Simulation summary

Ca$_2$SnGeTe$_4$ [Pm, No. 6] (non-spin-polarized) was studied in r²SCAN+rVV10, where its average volume per atom equals 31.3 Å^3/atom.
Within DFT-r2SCAN, ZnIn$_2$GeP$_4$ [I$\bar{4}$2m, No. 121] is found to have a net spin moment of 0.00 Bohr magnetons per atom.